DFT results

At the DFT-HSE06 level, a neutral Hf monovacancy (site 1 of 2) in Hf3MnN in Cmcm (30-atom cell) shows a spin polarisation in the vicinity of the Fermi level of -10.06 %, a net spin magnetization integrated over the cell of 18.4 Bohr magnetons and a largest single-site spin moment (m_max) of 4.016 Bohr magnetons.